Simulation summary

a free-standing (100) film of 6 cation layers cut from non-polar orthorhombic (Pbcn) ZrO2, indexed on a 5.0 × 5.6 × 5.2 Å cell, at -1.5% biaxial strain, bare; r2SCAN+rVV10 (remark: not checked against measurements; the Pbcn crystal isn't quite a minimum; the film left that phase as it relaxed, and what it became depends on the search; the k-mesh can miss a band edge); IP (average of both sides) 7.67 eV; E<sub>ea</sub> averaged over the two sides 3.71 eV; computed bandgap (counting any surface states) 4.0 eV
aqueous Si–O cleavage reaction between NH<sub>2</sub>OH (reacting at its O site) and Si(OSiH<sub>3</sub>)F<sub>2</sub>-OSiH<sub>3</sub> (a molecular model of SiO<sub>2</sub>), 3 extra explicit H2O, [etchant] = 1 M, associative pathway; B3LYP-D4/C-PCM (remark: this method missed its lab check); G(top) − G(bottom) at 25 °C for the two points that set the ωB97M-V barrier 53.0 kJ/mol
F-terminated Si(100)-(2×1), one F per dimer atom, etch step (*Ge)(*Si)SiF2 + F2(g) → (*Si)SiF3 + *GeF (F2 breaking the Si-Ge back bond; once the site has reacted with 1 F2; Ge in place of one of the site's Si neighbours), simulation cell with a 1.18 nm² cross-section parallel to the surface; r2SCAN+rVV10 (remark: a ligand bridges two atoms, which the equation doesn't show); difference in zero-point vibrational energy between the product and the separated reactants 0.07 eV
bismuth-doped tetragonal ZrO<sub>2</sub> (space group P42/nmc) with Bi on 6.25% of its cation sites and compensating vacancies on 1.56% of its O sites, fully relaxed, single Zr<sub>30</sub>Bi<sub>2</sub>O<sub>63</sub> SQS; HSE06 on r2SCAN+rVV10 geometries (remark: the same calculation in r2SCAN+rVV10 missed its lab check); relative energy with respect to the ferroelectric Pca2_1 phase 15.1 meV per formula unit
gaseous V(OiPr), name: isopropoxovanadium; ωB97M-V//ωB97X-D3(BJ); V 4s component of the MO hosting the attached electron after geometry relaxation of the anion 78 %; share of the attached electron's orbital in the relaxed anion not accounted for by the isolated atoms' occupied shells 18 %; r<sub>rms</sub> (added-electron orbital, anion at its optimized geometry) 2.6 angstrom
TiBr4 adsorbed on Si0.5Ge0.5(100)-(2×1), with one H on each dimer atom, coverage 0.82 per nm², intact; ωB97M-V//r2SCAN+rVV10 (remark: not checked against measurements; one random arrangement of the alloy); energy of adsorption, negative when adsorption is favorable -0.53 eV
GeH(g) + e⁻ → Ge⁻(g) + H(g); B2GP-PLYP-D3(BJ)//ωB97X-D3(BJ) (remark: not checked against measurements); thermodynamic threshold (T = 0 K) 1.58 eV
2H-molybdenum disulfide, K<sub>Mo</sub> center; r2SCAN+rVV10 with HSE06 band edges (remark: not converged with the cell's size; a charge may not be stable; a lower state may be missing); (3−/2−) level relative to the valence band maximum 1.40 eV; (3−/2−) level's depth below the conduction band minimum 0.08 eV
the aqueous cleavage of the Ga-O bond of Ga(OH)2(H2O)-OGa(OH)2(H2O) (a cluster model of Ga2O3) by HF, 3 further explicit waters, etchant at 1 mol/L, a path on which the metal first binds the new group; ωB97M-V/C-PCM//B3LYP-D4 (remark: this method missed its lab check; the metal has fewer neighbors than in many solids, so may react far more easily than its film; the metal may hold too few waters; ωB97M-V's barriers on metals are below measured ones; forms with a further bridge, which can be much lower, were left out); largest free energy barrier at 25 °C measured from the reactants or any preceding minimum 29.7 kJ/mol; log10 of the per-bond transition state theory rate in s⁻¹ at 25 °C in 1 M etchant 7.6
Hf<sub>2</sub>Pd (space group I4/mmm, #139); r2SCAN meta-GGA; a-axis length 3.268 angstrom; c lattice constant 10.825 angstrom [measured: a = 3.251, c = 11.061 Å (C11b)]
reaction PhEt* → cyclo[C(CH2CH2)CHCHCHCHCH]* + H* on Ru(10-15), PhEt: ethylbenzene; optB88-vdW//rev-vdW-DF2 (remark: the same calculation in rev-vdW-DF2 missed its lab check); activation energy (E<sub>a</sub>) relative to the adsorbed reactant state 0.45 eV; apparent activation barrier, referenced to the gas-phase reactant -2.10 eV
amorphous indium zinc oxide with an atomic In:Zn ratio of 1:3, O atom (of a hydroxyl; neighbours Zn at 1.98 Å (which has 4 O), Zn at 2.05 Å (4 O), Zn at 2.21 Å (4 O); H at 0.969 Å; 0.97 Å from the defect) at interstitial H (charge +1; as a hydroxyl; nearest metals Zn at 2.4 Å, Zn at 2.4 Å, Zn at 2.5 Å, Zn at 2.9 Å and Zn at 2.9 Å); LAK on r2SCAN geometries (remark: such values missed their lab check; a learned potential made the glass); ¹⁷O C_Q -6.42 MHz; asymmetry parameter η of the electric field gradient tensor 0.61
SiH3 adsorbed on bare RuAl(110), coverage 1.00 per nm², intact; rev-vdW-DF2 (remark: partly dissociated, with a bond stretched by over 18%; at best metastable, as a reacted form is lower in r2SCAN+rVV10); shortest bond from adsorbate H to surface Ru 1.71 angstrom
a-Al<sub>2</sub>O<sub>3</sub> with an OH site density of 7.2 sites/nm², inhibitor layer of ethanethiol (bound by EtSH + OH* → C2H5S* + H2O), in-plane cell area 1.11 nm², areal density of 0.9 molecules/nm²; r2SCAN+rVV10 (remark: one patch of a glass that a learned potential made; the slab has a lower form); mean S-Al bond length to the surface 2.21 angstrom; mean fragment charge (Bader) for the largest adsorbed piece of a molecule -0.80 e; change in cell dipole moment relative to the uninhibited surface, positive with the positive end outward -0.08 e Å
amorphous 3:2:1 indium-gallium-zinc oxide, O atom (neighbours Ga at 1.86 Å (which has 3 O), Ga at 2.08 Å (6 O), In at 2.16 Å (4 O), In at 2.32 Å (6 O); 3.22 Å from the defect) at an O vacancy holding one H (charge 0; as H on metal; the missing O was bonded to 1 In, 2 Ga and 1 Zn; nearest metals In at 1.8 Å, Ga at 2.0 Å, Zn at 2.2 Å, Ga at 2.5 Å and Ga at 3.5 Å); LAK on r2SCAN geometries (remark: not checked against measurements; a learned potential made the glass; it may ionize in a larger cell; this form is never the stable one in HSE06); isotropic hyperfine interaction constant of the ¹⁷O nucleus -51.5 MHz; smallest-magnitude ¹⁷O A-tensor principal component -40.6 MHz; principal ¹⁷O HFCC (middle in magnitude) -40.9 MHz; ¹⁷O hyperfine coupling A<sub>zz</sub> (largest-magnitude principal value) -72.9 MHz
a-Si<sub>3</sub>N<sub>4</sub> surface bearing 4.3 NH<sub>2</sub> groups and 4.3 NH groups per nm², tetrakis(ethylmethylamido)hafnium adsorbed on a full inhibitor layer of acetylacetone (enol) (bound by Hacac + NH2* → C5H7O2* + NH3; 3.4 per nm²), supercell area 1.16 nm², p<sub>gas</sub> = 10 Pa; transition-state theory on optB88-vdW//r2SCAN+rVV10 (remark: not checked against measurements; one patch of a glass that a learned potential made; the slab has a lower form; with estimated vibrations); log10(equilibrium coverage) of the molecularly adsorbed species at 250 °C, as a fraction of sites and with reactions neglected -7.5